tetragonal MoTa in P4/nmm, superlattice period 4 + 4 by EAM (force field) => mean atomic volume 17 Å³ per atom